Mn6LuGe6 in P6/mmm, No. 191 by r2SCAN => magnetic moment 0.0 Bohr magnetons per atom
AlBiSiO5 in C2/c, No. 15 by PBE => density 6.16 g/cm³, formation energy with respect to competing phases 43 meV per atom, cohesive energy (E_coh) 5.61 eV per atom